DFT results

compound & case & theory & remark & result \\
\hline
Σ73 (11 -3 4)[11-2] symmetric tilt grain boundary in bcc Mo & - & r2SCAN + Landauer transport & this method missed its lab check; may not be converged & resistance–area product (RA) 1.01 fΩ m²; mean reflection coefficient for electrons 55.3 %; area-normalized Landauer conductance 0.5452 ×10¹⁵ S/m² \\
Ir(111) (A1)/RuSi(110) (CsCl prototype) heterojunction & stack given from the bottom up, 13/7 in-plane cell matching, maximum strain 1%, parallel close-packed rows & r2SCAN + Landauer transport & this method missed its lab check on sharp joins of pure metals; an idealized interface & resistance–area product (RA) 3.31 fΩ m²; average probability that an electron coming from the lower Ir is reflected 89.0 %; mean electron reflection probability for incidence from the upper RuSi 47.8 %; area-normalized Landauer conductance 0.2067 ×10¹⁵ S/m² \\
the Σ27 (552)[1-10] symmetric tilt grain boundary in CsCl-type RuAl & - & PBEsol + Landauer transport & the same calculation in r2SCAN missed its lab check on pure metals' clean boundaries; its magnetic state is unsure & resistance–area product (RA) 1.26 fΩ m²; mean reflection coefficient for electrons 63.5 %; area-normalized Landauer conductance 0.5029 ×10¹⁵ S/m² \\
(20-21) twin boundary in WC-type WC & - & PBEsol + SOC + Landauer transport & the same calculation in r2SCAN missed its lab check on pure metals' clean boundaries & resistance–area product (RA) 10.7 fΩ m²; mean reflection coefficient for electrons 74.9 %; area-normalized Landauer conductance 0.06976 ×10¹⁵ S/m² \\
junction of (111)-oriented fcc aluminum with (110)-oriented C11b-phase MoSi2 & stack order bottom → top, 7:3 coincidence-lattice match, strained by at most 2.5%, twist angle 19° between consecutive crystals' close-packed rows & PBEsol + Landauer transport & the same calculation in r2SCAN missed its lab check on sharp joins of pure metals; an idealized interface; sensitive to the cell, as the crystal has few channels & resistance–area product (RA) 8.31 fΩ m²; average probability that an electron coming from the lower Al is reflected 94.3 %; mean electron reflection probability for incidence from the upper MoSi2 35.9 %; area-normalized Landauer conductance 0.07833 ×10¹⁵ S/m² \\
asymmetric tilt boundary between (0 1 -1) and (1 5 -6) planes of two fcc Ir grains rotated by 8.9° about [111] & - & PBEsol + SOC + Landauer transport & the same calculation in r2SCAN missed its lab check; may not be converged & resistance–area product (RA) 0.317 fΩ m²; average probability that an electron coming from the (0 1 -1) grain is reflected 37.4 %; average probability that an electron coming from the (1 5 -6) grain is reflected 38.4 %; area-normalized Landauer conductance 1.196 ×10¹⁵ S/m² \\
[1-210]-tilt symmetric grain boundary on (10-11) in hcp-Ru & - & PBEsol + Landauer transport & the same calculation in r2SCAN missed its lab check & resistance–area product (RA) 0.283 fΩ m²; mean reflection coefficient for electrons 31.4 %; area-normalized Landauer conductance 1.109 ×10¹⁵ S/m² \\
the hcp Ru(0001) / Ti-terminated C49 TiSi2(010) junction & listed from the bottom up, matched at 12:6 surface cells, strained by up to 1.8%, each crystal's close-packed rows turned from the last one's by 14° & PBEsol + Landauer transport & the same calculation in r2SCAN missed its lab check on sharp joins of pure metals; an idealized interface & resistance–area product (RA) 6.57 fΩ m²; average probability that an electron coming from the lower Ru is reflected 93.4 %; mean electron reflection probability for incidence from the upper TiSi2 51.6 %; area-normalized Landauer conductance 0.1103 ×10¹⁵ S/m² \\
fcc Cu(111) / 1 atomic plane of hcp Ti(0001) / fcc Cu(111) junction & written from the bottom layer up, lattice-matched with 4:3:4 surface cells, strains up to 0.4%, close-packed rows misoriented by 30° at the lower interface and 30° at the upper, upper lead a twin of the lower & LDA + Landauer transport & the same calculation in r2SCAN missed its lab check on sharp joins of pure metals; an idealized interface; a layer is distorted or partly rebuilt; its magnetic state is unsure & resistance–area product (RA) 0.953 fΩ m²; mean reflection coefficient for electrons 51.6 %; area-normalized Landauer conductance 0.5415 ×10¹⁵ S/m² \\
Σ27 (115)[1-10] symmetric tilt grain boundary in CsCl-type NiAl & - & PBEsol + Landauer transport & the same calculation in r2SCAN missed its lab check on pure metals' clean boundaries & resistance–area product (RA) 0.687 fΩ m²; mean reflection coefficient for electrons 40.7 %; area-normalized Landauer conductance 0.5927 ×10¹⁵ S/m² \\
bcc W(110)/Si (12.3 atoms/nm²)/bcc W(110) interface & stacking from bottom to top, close-packed rows parallel & PBEsol + SOC + Landauer transport & the same calculation in r2SCAN missed its lab check on sharp joins of pure metals; an idealized interface & resistance–area product (RA) 1.90 fΩ m²; mean reflection coefficient for electrons 58.7 %; area-normalized Landauer conductance 0.3084 ×10¹⁵ S/m² \\
bcc Mo(110)/melt-quenched TiN/bcc Mo(110) junction with a TiN thickness of about 5 Å & mean of 3 small samples, listed from the bottom up, close-packed rows parallel & r2SCAN + Landauer transport & this method missed its lab check on sharp joins of pure metals; a learned potential made the glass; the film has reacted with the leads & resistance–area product (RA) 2.38 fΩ m² \\
the asymmetric 38.8° grain boundary (-8 -11 10)/(16 -5 -2) (Σ95) in fcc Rh & - & LAK + Landauer transport & the same calculation in r2SCAN missed its lab check; a lower structure may exist & resistance–area product (RA) 0.438 fΩ m²; average probability that an electron coming from the (-8 -11 10) grain is reflected 48.8 %; average probability that an electron coming from the (16 -5 -2) grain is reflected 51.7 %; area-normalized Landauer conductance 1.148 ×10¹⁵ S/m² \\
the Σ17 (223)[1-10] symmetric tilt grain boundary in rock-salt TaC & - & PBEsol + SOC + Landauer transport & the same calculation in r2SCAN missed its lab check on pure metals' clean boundaries & resistance–area product (RA) 1.21 fΩ m²; mean reflection coefficient for electrons 57.6 %; area-normalized Landauer conductance 0.4761 ×10¹⁵ S/m² \\
F-decorated interface (8 F/nm²) between two Si-terminated fluorite NiSi2(111) crystals & layers listed bottom-up, with close-packed rows aligned and the two leads in twin orientation & LAK + Landauer transport & the same calculation in r2SCAN missed its lab check on sharp joins of pure metals; an idealized interface; a lower structure may exist & resistance–area product (RA) 14.2 fΩ m²; mean reflection coefficient for electrons 88.7 %; area-normalized Landauer conductance 0.06257 ×10¹⁵ S/m² \\
Σ99 (557)[1-10] symmetric tilt grain boundary in fcc Al & - & LAK + Landauer transport & the same calculation in r2SCAN missed its lab check & resistance–area product (RA) 0.365 fΩ m²; mean reflection coefficient for electrons 33.4 %; area-normalized Landauer conductance 0.9156 ×10¹⁵ S/m² \\